Calculated properties

At the BEEF-vdW on rev-vdW-DF2 geometries level, an ordered monolayer of the carboxylic acid C13H23F3O2 (R-COOH → RCOO* + ½ H2, R = 12,12,12-trifluorododecyl) on bare Ru(0001) substrate (1-molecule cell, 3.17 molecules/nm²) (remark: not checked against measurements) shows an energy change per molecule on reaction of the gas with the uncoated surface (negative if energy is released) of -1.81 eV and a work function of the bare surface of 5.23 eV.
At the r2SCAN+rVV10 on rev-vdW-DF2 geometries level, an ordered monolayer of the thiol C12H10S (R-SH → RS* + ½ H2, R = biphenyl-4-yl) on bare Cu(111) substrate (2-molecule cell, 4.55 molecules/nm²) (remark: not checked against measurements; without the metal adatoms that real thiolates bind) shows an energy change per molecule on reaction of the gas with the uncoated surface (negative if energy is released) of -1.92 eV.
At the optB88-vdW on rev-vdW-DF2 geometries level, an ordered monolayer of the aminosilane C15H35NOSi (O-H* + R-SiMe2(NMe2) → O-SiMe2R* + HNMe2, R = 11-hydroxyundecyl) on low-cristobalite SiO₂(101) with single (non-geminal) silanols at an areal density of 4.9 nm⁻² (2-molecule cell, 2.45 molecules/nm²) (remark: not checked against measurements) shows an energy change per molecule on reaction of the gas with the uncoated surface (negative if energy is released) of -2.03 eV.
At the r2SCAN+rVV10 on rev-vdW-DF2 geometries level, an ordered monolayer of the carboxylic acid C9H18O2 (R-COOH → RCOO* + ½ H2, R = octyl) on bare Mo(110) (4.09 molecules per nm², 2 per cell) (remark: not checked against measurements; a carboxylate has bent over, and binds through its carbon too) shows an energy change per molecule on reaction of the gas with the uncoated surface (negative if energy is released) of -3.06 eV.
At the rev-vdW-DF2 level, an ordered monolayer of the carboxylic acid C19H38O2 (R-COOH → RCOO* + H*, R = octadecyl, H* on a surface anion) on bare α-Al2O3(0001) (3.41 molecules per nm², 2 per cell) (remark: not checked against measurements) shows an energy change per molecule on reaction of the gas with the uncoated surface (negative if energy is released) of -3.76 eV and an energy change per unit area on reaction of the gas with the uncoated surface (negative if energy is released) of -12.8 eV/nm².
At the r2SCAN+rVV10 on rev-vdW-DF2 geometries level, an ordered monolayer of the thiol C11H24S (R-SH → RS* + H*, R = undecyl, H* on a surface anion) on bare monoclinic WO₃(001) substrate (2-molecule cell, 3.69 molecules/nm²) (remark: not checked against measurements; protons moved, so the layer isn't quite the equation's product) shows an energy change per molecule on reaction of the gas with the uncoated surface (negative if energy is released) of -1.84 eV.
At the r2SCAN+rVV10 on rev-vdW-DF2 geometries level, an ordered monolayer of the carboxylic acid C13H26O2 (R-COOH → RCOO* + ½ H2, R = dodecyl) on bare Co(0001) (4.76 molecules per nm², 1 per cell) (remark: not checked against measurements) shows an energy change per molecule on reaction of the gas with the uncoated surface (negative if energy is released) of -2.04 eV and a work function of the bare surface of 5.12 eV.
At the BEEF-vdW on rev-vdW-DF2 geometries level, an ordered monolayer of the alcohol C8H18O (R-OH → RO* + H*, R = octyl, H* on a surface anion) on TiO₂ (anatase, (101) surface, no adsorbates) (2-molecule cell, 5.17 molecules/nm²) (remark: not checked against measurements; protons moved, so the layer isn't quite the equation's product) shows an energy change per molecule on reaction of the gas with the uncoated surface (negative if energy is released) of -1.10 eV.
At the r2SCAN+rVV10 on rev-vdW-DF2 geometries level, an ordered monolayer of the thiol C11H25NS (R-SH → RS* + H*, R = 11-aminoundecyl, H* on a surface anion) on bare Cu2O(111) (3.23 molecules per nm², 1 per cell) (remark: not checked against measurements; a non-stoichiometric surface may be more stable; includes a rearrangement of the surface) shows an energy change per molecule on reaction of the gas with the uncoated surface (negative if energy is released) of -2.78 eV.
According to r2SCAN+rVV10 on rev-vdW-DF2 geometries, an ordered monolayer of the alkene C8H8 (Si-H* + R-CH=CH2 → Si-CH2CH2R*, R = phenyl) on Si(100)-(2×1), with one H on each dimer atom (3.38 molecules per nm², 2 per cell) (remark: not checked against measurements) has an energy change per molecule on reaction of the gas with the uncoated surface (negative if energy is released) of -1.67 eV.
At the optB88-vdW on rev-vdW-DF2 geometries level, an ordered monolayer of the carboxylic acid C12H24O2 (R-COOH → RCOO* + H*, R = undecyl, H* on a surface anion) on bare monoclinic HfO₂(1̄11) substrate (2-molecule cell, 4.58 molecules/nm²) (remark: not checked against measurements) shows an energy change per molecule on reaction of the gas with the uncoated surface (negative if energy is released) of -3.35 eV.
According to BEEF-vdW on rev-vdW-DF2 geometries, an ordered monolayer of the phosphonic acid C2H7O3P (R-PO(OH)2 → RPO3H* + ½ H2, R = ethyl) on bare W(110) substrate (1-molecule cell, 4.72 molecules/nm²) (remark: not checked against measurements) has an energy change per molecule on reaction of the gas with the uncoated surface (negative if energy is released) of -2.34 eV and a work function of the bare surface of 5.07 eV.
According to r2SCAN+rVV10 on rev-vdW-DF2 geometries, an ordered monolayer of the phosphonic acid C8H19O3P (R-PO(OH)2 → RPO3H* + ½ H2, R = octyl) on bare Ir(111) substrate (1-molecule cell, 5.24 molecules/nm²) (remark: not checked against measurements; a thicker slab probably binds a little more strongly) has an energy change per molecule on reaction of the gas with the uncoated surface (negative if energy is released) of -2.06 eV.